Calculated properties

| Formula | Symmetry | Theory | Result |
|---|---|---|---|
| tetragonal lanthanum magnesium gallium oxide LaMg₂GaO₅ | I4/mcm | r²SCAN | formation energy -2.79 eV per atom |
| rhombohedral zirconium silver boride Zr₃Ag₂B₄ | R-3m | r²SCAN | density 7.26 g/cm³; energy above competing phases 61 meV/atom; cohesive energy 5.96 eV/atom; states at Fermi level 0.35 per eV per atom |